Computed values

Calculations on rhombohedral BeZn3S4 (space group R3m) with GGA-PBEsol yield a ΔE relative to P-43m of 17.66 meV per atom.